According to PBE, a 2D sheet of Sc4COCl4 has an E_vac − EF of 4.29 eV.
At the PBEsol level, TiYAl2O6 [No. 123] shows a density of states within about 0.2 eV of the Fermi energy of 0.281 states/eV per atom, a DOS spin polarization near EF of 99.78 % and a maximum local spin moment of 0.975 Bohr magnetons.
At the PET-OMAD-S (machine-learned potential) level, PbGe [No. 216] (external pressure of 4.5 GPa) shows an enthalpy relative to the NiAs-type phase of 114.1 meV per atom.
According to PET-OMAD-S (machine-learned potential), PtPdTe4 [P21/c] (-2.4% uniaxial strain along [001]) has a mean atomic volume of 23.7 Å³ per atom.
At the PBEsol level, NiSi [No. 59] (ε_[100] = -1.5%, uniaxial) shows a density of states within about 0.2 eV of the Fermi energy of 0.271 states/eV per atom, a mean carrier speed at the Fermi energy of 5.867 10⁵ m/s, an energy difference ΔE with respect to the unstrained lattice of 0.792 meV per atom and an axial stress under uniaxial loading (tensile positive) of -1.318 GPa.
According to HSE06, a sheet of WSSe (-1% biaxial strain in its plane) (remark: doubtful: the step to a band edge, which was taken from another method's bands, may not hold here) has an E_vac − E_CBM of 3.78 eV.
At the HSE06@PBE level, Ga5AlAs6 [P31m] shows a computed E_gap of 1.36 eV.
According to optB86b-vdW, vacancy-ordered double perovskite Rb2WCl6 [Fm-3m] has a density of states within about 0.2 eV of the Fermi energy of 1.164 states/eV per atom.
At the revPBE+D3 level, ordered In0.75Ga0.25As [No. 215] (remark: doubtful) shows a shear modulus (VRH average) of 18.91 GPa, a Hill Young's modulus EH of 50.81 GPa, an elastic constant C11 of 72.26 GPa, an elastic constant C12 of 45.01 GPa, an elastic constant C44 of 23.56 GPa and a Hill-averaged Poisson ratio of 0.343.
According to PBEsol, AuCu3-type YTl3 (remark: doubtful) has a density of states within about 0.2 eV of the Fermi energy of 0.450 states/eV per atom.
At the revPBE level, IrCo2CuAl2 [P-4m2] (remark: not the ground state) shows a DOS spin polarization near EF of -61.99 % and a maximum local spin moment of 1.670 Bohr magnetons.
According to PBEsol, MnFe3 [No. 10] has an a of 2.393 Å, a unit-cell parameter b of 3.948 Å, a lattice parameter c of 4.631 Å, a crystallographic density Dx of 8.573 g/cc, a mean NN distance of 2.393 Å and a lattice parameter β (conventional cell) of 99.87 °.